DFT results

RPBE predicts that CO adsorbed on bare Rh(111) (coverage 1.01 per nm², intact) has a shortest bond length between an C atom of the adsorbate and an Rh atom of the surface of 2.08 Å.
LC-ωPBE-D3(BJ)/SMD//B3LYP-D4 with no outer waters predicts that the aqueous equilibrium [Fe(H2O)6]³⁺ + NO3⁻ ⇌ [Fe(NO3)(H2O)5]²⁺ + H2O (ligand, in any protonation state: nitrate) (remark: the same calculation in ωB97M-V/SMD missed its lab check; the method's mean absolute error on like measurements is 8.8 log units) has a log K for binding at 25 °C of 3.7.